Ti3Os2Zn (space group P-3m1)
functional: r²SCAN
bulk modulus K: 212 GPa

ordered Mg0.125Cd0.875Te (space group F-43m)
functional: r2SCAN+rVV10
bulk modulus K: 42 GPa